DFT results

PBEsol predicts that Al1 Ga4 Ni6 Tl1 (I4/mmm) has a mean atomic volume of 12.6 Å³ per atom. r²SCAN+D3(BJ) predicts that Be1 Cd4 Te5 (I4̄) (under 2 GPa pressure) has a mean atomic volume of 30.4 Å³ per atom. HSE06 gives Al1 Cu1 F5 (Immm) a lowest q = 0 optical phonon frequency ν_opt (minus sign if imaginary) of 21.34 1/cm. LDA gives P1 Rb1 Sn1 (R3m) a mean atomic volume of 29.6 Å³ per atom.